Calculated properties

Task: estimate the r2SCAN-L result for HfTi4S4Se6 [No. 156].
Answer: near-Fermi-level density of states (DOS, window half-width ≈ 0.4 eV) 0.325 states/eV per atom

Task: estimate the r2SCAN+SOC result for a neutral vacancy on the lanthanum sublattice (next to 16 Al) in La2AuAl7 [No. 99] (40-atom cell).
Answer: near-Fermi-level density of states (DOS, window half-width ≈ 0.4 eV) 0.300 states/eV per atom

Q: What does r²SCAN give for C substituting for O (next to 1 Ta) in Ba4CaTa3O12 [Im-3m] (4.17% C)?
A: The near-Fermi-level density of states (DOS, window half-width ≈ 0.4 eV) is 0.005 states/eV per atom.

Q: What does rev-vdW-DF2 give for a neutral hydrogen interstitial defect in Sr3Al2SnO9 [No. 164] (45-atom cell)?
A: The near-Fermi-level density of states (DOS, window half-width ≈ 0.4 eV) is 0.507 states/eV per atom.

Q: What does GGA-PBEsol give for Ni substituting for Zn in Nb2ZnAl3 [P63/mmc] (1 in 6)?
A: The near-Fermi-level density of states (DOS, window half-width ≈ 0.4 eV) is 0.351 states/eV per atom.

Q: What does LDA give for Fe3Co4Pd3 [No. 156]?
A: The near-Fermi-level density of states (DOS, window half-width ≈ 0.4 eV) is 1.296 states/eV per atom, the DOS spin polarization near EF is -43.74 % and the largest atomic spin magnetic moment is 2.629 μ_B.

Q: What does HSE give for a neutral zirconium interstitial in HfZrCS [No. 186] (32-atom cell)?
A: The near-Fermi-level density of states (DOS, window half-width ≈ 0.4 eV) is 0.244 states/eV per atom.

Task: estimate the WC result for Sc2Ti2BiSb [No. 107].
Answer: near-Fermi-level density of states (DOS, window half-width ≈ 0.4 eV) 1.147 states/eV per atom

Task: estimate the r2SCAN+SOC result for Ti6CSb2 [No. 189].
Answer: near-Fermi-level density of states (DOS, window half-width ≈ 0.4 eV) 0.827 states/eV per atom

Q: What does OFR2 give for substitutional antimony on the silicon site in ThSi2-type YSi2 (1 in 36)?
A: The near-Fermi-level density of states (DOS, window half-width ≈ 0.4 eV) is 0.412 states/eV per atom.

Task: estimate the GGA-PBEsol result for substitutional nickel on the iridium site (next to 12 Ir) in Ir7Ga [No. 225] (14.3% Ni).
Answer: near-Fermi-level density of states (DOS, window half-width ≈ 0.4 eV) 1.186 states/eV per atom

Task: estimate the r²SCAN result for a neutral vacancy on the silicon sublattice (8-fold site) in Co3Si2 [No. 187] (30-atom cell).
Answer: near-Fermi-level density of states (DOS, window half-width ≈ 0.4 eV) 0.681 states/eV per atom, DOS spin polarization near EF -38.51 %, total magnetic moment per cell 18.65 μ_B and largest atomic spin magnetic moment 1.649 μ_B

Task: estimate the r²SCAN result for La2AgIr3Ge4 [No. 21].
Answer: near-Fermi-level density of states (DOS, window half-width ≈ 0.4 eV) 0.553 states/eV per atom

Q: What does LDA give for a neutral zirconium antisite on the palladium site in Zr2Nb2Pd [No. 139] (25-atom cell)?
A: The near-Fermi-level density of states (DOS, window half-width ≈ 0.4 eV) is 1.087 states/eV per atom.

Task: estimate the r2SCAN-L result for ZrRuPdGa [No. 119].
Answer: near-Fermi-level density of states (DOS, window half-width ≈ 0.4 eV) 0.354 states/eV per atom

Q: What does N12 give for substitutional platinum on the cobalt site in CoCuIn [No. 63] (1 in 8)?
A: The near-Fermi-level density of states (DOS, window half-width ≈ 0.4 eV) is 0.719 states/eV per atom, the DOS spin polarization near EF is -4.19 %, the total magnetic moment per cell is 0.740 μ_B and the largest atomic spin magnetic moment is 1.234 μ_B.